With r2SCAN, we obtain for Na2 S12 Zn11 (space group P-4m2) a net spin moment of 0.00 μB/atom.

With r2SCAN+rVV10, we obtain for Cd13 Hg16 Li4 Mn2 Se32 (space group Cmm2) an atomic volume of 27.6 Å³ per atom.